Simulation summary

With DFT-r2SCAN, we obtain for cubic SrTiO3 (Pm-3m) with La on 6.25% of the Sr sites (1.0×10²¹ cm⁻³) (periodic array of neutral dopants, at the undoped r2SCAN lattice) (remark: not checked against measurements; forms that distort the whole host were lower) a Δ(EF − E_CBM) on switching on spin-orbit coupling for the pristine host in the rigid-band approximation (RBA) at the same n-type carrier density of 0.010 eV.